Calculated properties

Formula	Symmetry	System	Method	Result
LuAuSn	P6₃mc, hexagonal	at 1.5 GPa	PBEsol	ΔV/V0 -1.612 %
ordered Ge₀.₇₅Si₀.₂₅O₂	P2/m, monoclinic	+1.6% uniaxial strain along [001], other dimensions held	PBE+D3(BJ)	computed direct gap Eg,dir 1.681 eV